With hybrid DFT (HSE06), we obtain for interstitial Ni in θ-Al2O3 (C2/m) (in the lowest form on its migration path) (remark: not checked against measurements) a lowest principal value of the elastic dipole (positive if it expands the crystal) (charge 0) of 9.3 eV, a middle principal value of the elastic dipole (positive if it expands the crystal) (charge 0) of 16.7 eV and a highest principal value of the elastic dipole (positive if it expands the crystal) (charge 0) of 19.0 eV.